Crystal  Symmetry  Case  Functional  Result
NiBe2BaB2O6F2  P-3  -  PBEsol+SOC  largest atomic spin magnetic moment 1.591 μB; maximum absolute site-resolved orbital moment m_orb 0.132 μB
CoCuP2O7  C2  pressure: 4 GPa  DFT (r2SCAN)  largest atomic spin magnetic moment 2.728 μB